Simulation summary

We ran r2SCAN on Na4Rh3VS8 [R-3m] and found that its enthalpy of formation is -1.0 eV/atom.
When (C$_2$H$_6$OS)(CHBr$_3$) [Cc] is calculated with r2SCAN+rVV10, the enthalpy of formation is -0.2 eV/atom.